We ran rVV10 on Mg_Ta (13-fold site) in Ta2Se [#129] (sublattice concentration 1/16) and found that its substitution energy E_sub is -0.2 eV.
When Au6Si [R-3] is calculated with LDA, the mean density of states in a window of roughly ±0.4 eV centred on E_F is 0.294 states/eV per atom.
We ran SevenNet-0 (machine-learned potential) on Cu2SnTe2S [Cc] and found that its formation enthalpy is -0.2 eV atom⁻¹.
We ran r²SCAN on neutral H_i in In2AlN2As [#156] (calculated in a cell of 24 atoms) and found that its greatest distance moved by any host atom is 0.615 Å.
We ran r²SCAN on Sc3Pt2In(101) [#123] (12.6-Å-thick slab) and found that its work function φ is 3.8 eV.
When neutral Si_Mo in MoNi2Si2 [#127] (30-atom supercell, referenced to the pure elements) is calculated with r²SCAN, the formation energy is 2.3 eV.
We ran r²SCAN on Nb7Ir6(10-11) [#166] (4.5-Å-thick slab) and found that its work function φ is 4.2 eV.
We ran OFR2 on Si_Al in AlB2 [#191] (sublattice concentration 1/8) and found that its mean density of states in a window of roughly ±0.4 eV centred on E_F is 0.129 states/eV per atom.